formula & symmetry & system & functional & DOS within ~0.4 eV of E$_{F}$ [states/eV per atom] \\
\hline
AlB$_{3}$P$_{2}$As$_{2}$ & P3m1 & neutral missing As atom (3-fold site), 32-atom cell & PBEsol+D3(BJ) & 0.095 \\